Compound; Space group; Theory; Result
Ga₃AlBP₅; Imm2; PBEsol; bulk modulus B 96 GPa
In₂Al₃As₃Sb₂; R3m; MN15-L; calculated minimum direct band gap 0.353 eV